Simulation summary

Q: What does r²SCAN+rVV10 give for the etch step F(g) → F (on the site's own Sn), with none of the surface's bonds parted (the first reaction of F• near the Sn-Si back bond of (*Si)2SnF2; once the site has reacted with 1 F2; Sn in place of the reacting Si atom) on Si(100)-(2×1):F with one F on each dimer atom (1.18 nm² surface cell) (remark: its electronic state is in doubt)?
A: The length of the new Sn-F bond in the product is 1.98 Å.